Computed values

Task: estimate the HSE06-D3(BJ)//r2SCAN+rVV10 result for the reaction O-H* + Ta(NtBu)(NMe2)3 → O-Ta(NtBu)(NMe2)2* + HNMe2 (first ligand exchange) on α-cristobalite SiO2(101) with a single-silanol surface concentration of 4.9 × 10¹⁴ cm⁻² (lateral cell size 1.63 nm²).
Answer: lowest unoccupied energy level of the product slab with respect to vacuum, without any gaseous by-product -0.85 eV